First-principles data

GGA-PBEsol gives HfZrN [Cmmm] a D(E) averaged from about 0.2 eV below to about 0.2 eV above EF of 0.461 states/eV per atom.
HSE gives a neutral vacant Sr site in cubic TiSrO₃ [Pm3̄m] (calculated in a cell of 35 atoms) a calculated largest Eg near the Fermi energy of 2.845 eV, a calculated energy separation between the highest filled and lowest empty states of 0.000 eV, a net magnetic moment of the simulation cell (spin only) of 1.996 μ_B and a maximum spin magnetic moment on a single atom of 0.122 μ_B. When undoped TiSrO3 (Pm-3m) is measured, the band gap is 3.2 eV (298 K).
GGA-PBEsol gives Fe₅Mn (100) [P2/m] (9.6-Å-thick slab) (remark: doubtful) a calculated Eg of 0.00 eV.
GGA-PBE predicts that a neutral vacant In site in ordered In₀.₂₅Ga₀.₇₅Se [P2₁/m] (32-atom cell, μi = μi(pure element)) (remark: doubtful: it includes the strain energy of another functional's geometry) has a ΔEf of 1.88 eV.
r²SCAN predicts that Ga₂S₃ (112̄0) [R3̄] (12.4-Å-thick slab) (remark: doubtful: the cells may differ in a second way, such as a distortion that only some of them made, so their differences needn't come from the stated change) has a surface energy of -0.22 J/m².
PBE+D3(BJ) predicts that substitutional Cu on the Cd site in ordered Cd₀.₇₅Zn₀.₂₅S [P4̄3m] (1 out of 12) (remark: doubtful: it includes the strain energy of another functional's geometry) has a ΔE_sub of 1.69 eV.
LDA predicts that Ti₂Ta₂P₃N [I4/mmm] has a mass density of 8.326 g cm⁻³, a mean nearest-neighbour distance of 2.255 Å, a unit cell dimension a of 4.784 Å, a cell parameter along the c axis of 9.838 Å, an average distance between N and its 6 nearest neighbours of 2.260 Å and an average distance between P and its 6 nearest neighbours of 2.486 Å.
r2SCAN+D3(BJ) gives Ba₂N (101̄1) [R3̄m] (13.4-Å-thick slab) a D(E) averaged from about 0.2 eV below to about 0.2 eV above EF of 0.466 states/eV per atom.
GGA-PBE gives substitutional K on the La site (site 1 of 2) in YLa [P3m1] (doped with 4.17% potassium) a D(E) averaged from about 0.4 eV below to about 0.4 eV above EF of 1.566 states/eV per atom.
GGA-PBE predicts that Cu₄NaSb₂ [R3̄m] has a D(E) averaged from about 0.2 eV below to about 0.2 eV above EF of 0.260 states/eV per atom.
GGA-PBEsol predicts that YNi3Rh2 [P6/mmm] has a D(E) averaged from about 0.4 eV below to about 0.4 eV above EF of 1.375 states/eV per atom, a spin polarization around the Fermi energy of -8.37 % and a maximum spin magnetic moment on a single atom of 0.174 μ_B.
MACE-MPA-0 (machine-learned potential) gives GaAl₂In₃N₆ [Cm] a V/N of 13.3 Å³/atom.
PET-MAD-S 1.6 (machine-learned potential) predicts that β-RuP₄ (001) [P1̄] (18.8-Å-thick slab) has a surface energy of 1.48 J/m².
PET-OMAD-S (machine-learned potential) gives AlSc₂ [P6₃/mmc] a V/N of 20.6 Å³/atom.
GGA-PBE predicts that the (100) surface of HfZrO4 [Pmmn] (5.4 Å film) has an EA of 2.32 eV.
revTPSS predicts that substitutional Pt on the Ni site (next to 4 Ga and 8 Ni) in GaNi₆Si [P4/mmm] (1 out of 24) (remark: doubtful: it includes the strain energy of another functional's geometry) has a ΔE_sub of -0.15 eV.